Simulation summary

At the rev-vdW-DF2 level, Ta$_{4}$AlC$_{3}$ MAX phase shows a D(E) averaged from about 0.4 eV below to about 0.4 eV above E$_{F}$ of 0.307 states/eV per atom.
According to HSE06, Nb$_{14}$B$_{13}$S in C2 has a D(E) averaged from about 0.4 eV below to about 0.4 eV above E$_{F}$ of 0.262 states/eV per atom.
At the HSE06 level, Cu2ZnAlTe4 (copper zinc aluminum telluride) in I-42m shows a D(E) averaged from about 0.4 eV below to about 0.4 eV above E$_{F}$ of 0.382 states/eV per atom.
At the mBEEF level, La2Pt4Ga3Si in P-4m2 shows a D(E) averaged from about 0.4 eV below to about 0.4 eV above E$_{F}$ of 0.526 states/eV per atom.
At the r2SCAN+D3(BJ) level, Sr substituting for Ru in RuO2 in Pa-3 (1 in 8) shows a D(E) averaged from about 0.4 eV below to about 0.4 eV above E$_{F}$ of 0.593 states/eV per atom.
According to GAM, an Al substitutional on Pt in Cr3Si-type Mo$_{3}$Pt (1 of 8 replaced) has a D(E) averaged from about 0.4 eV below to about 0.4 eV above E$_{F}$ of 0.961 states/eV per atom.
At the WC level, a Bi substitutional on Au (6-fold site) in Ni$_{3}$Au$_{3}$Te$_{8}$ in R$\bar{3}$m (1 of 6 replaced) shows a D(E) averaged from about 0.4 eV below to about 0.4 eV above E$_{F}$ of 0.637 states/eV per atom.
At the r²SCAN level, W$_{3}$MoC$_{2}$ in P2/m shows a D(E) averaged from about 0.4 eV below to about 0.4 eV above E$_{F}$ of 0.494 states/eV per atom.
At the HISS level, Ca$_{6}$TaO$_{8}$ in I4/mmm shows a D(E) averaged from about 0.4 eV below to about 0.4 eV above E$_{F}$ of 0.281 states/eV per atom.
At the vdW-DF2 level, CaZrCu$_{2}$ in P4/mmm shows a D(E) averaged from about 0.4 eV below to about 0.4 eV above E$_{F}$ of 0.828 states/eV per atom.
At the r2SCAN+D3(BJ) level, Ga substituting for Sn (next to 3 S and 3 Se) in V2Sn2S5Se3 in Pm (1 in 4) (remark: doubtful: the cells may differ in a second way, such as a distortion that only some of them made, so their differences needn't come from the stated change) shows a D(E) averaged from about 0.4 eV below to about 0.4 eV above E$_{F}$ of 0.405 states/eV per atom, a spin polarization near E$_{F}$ of 58.43 %, a total spin magnetic moment of the cell of 3.322 μ_B and a max. atomic spin moment m$_{s}$ of 1.242 μ_B.
At the HSE06+D3(BJ) level, a neutral missing Hf atom (site 3 of 4) in Hf$_{4}$VS$_{9}$Te in P3m1 (45 atoms/cell) shows a D(E) averaged from about 0.4 eV below to about 0.4 eV above E$_{F}$ of 0.070 states/eV per atom, a spin polarization near E$_{F}$ of 49.50 %, a total spin magnetic moment of the cell of 4.24 μ_B and a max. atomic spin moment m$_{s}$ of 1.713 μ_B.
At the HSE06 level, a neutral Sn antisite on the Ni site (site 1 of 3) in Sr$_{2}$Ni$_{4}$SnSb$_{3}$ in P$\bar{4}$m2 (30 atoms/cell) shows a D(E) averaged from about 0.4 eV below to about 0.4 eV above E$_{F}$ of 0.377 states/eV per atom.
At the HSE06 level, a Li substitutional on Ni in CrB-type NiB (1 of 12 replaced) shows a D(E) averaged from about 0.4 eV below to about 0.4 eV above E$_{F}$ of 0.202 states/eV per atom.
At the PBEsol level, a Na substitutional on Co in L21 Co$_{2}$FeSi (1 of 16 replaced) shows a D(E) averaged from about 0.4 eV below to about 0.4 eV above E$_{F}$ of 0.996 states/eV per atom, a spin polarization near E$_{F}$ of -63.31 %, a total spin magnetic moment of the cell of 40.34 μ_B and a max. atomic spin moment m$_{s}$ of 2.716 μ_B.
According to HSEsol, a Hf substitutional on Ti (12-fold site) in Ti$_{6}$MnP$_{2}$ in P31m (1 of 18 replaced) (remark: doubtful: the cell isn't fully relaxed) has a D(E) averaged from about 0.4 eV below to about 0.4 eV above E$_{F}$ of 0.433 states/eV per atom.